{"compound": "N interstitial embedded within the layer of free-standing monolayer MoSi2N4", "method": "rev-vdW-DF2", "remark": "the same atoms are lower as another defect; such values missed their lab check", "transition level above valence band (+1/0) [eV]": 0.01, "transition level below conduction band (+1/0) [eV]": 1.76, "transition level relative to the vacuum level (+1/0) [eV]": -5.57, "transition level above valence band (0/-1) [eV]": 0.71, "transition level below conduction band (0/-1) [eV]": 1.06, "transition level relative to the vacuum level (0/-1) [eV]": -4.88}
{"compound": "cubic yttrium oxide", "space_group": "Ia-3, #206", "system": "O interstitial (O_i), lowest-energy structure taken separately for each charge", "method": "HSE06", "remark": "not checked against measurements", "transition level above valence band (+1/0) [eV]": 0.80, "pressure coefficient of the transition level's height above the valence band (+1/0) [meV/GPa]": -8, "pressure coefficient of the transition level's depth below the conduction band (+1/0) [meV/GPa]": 37}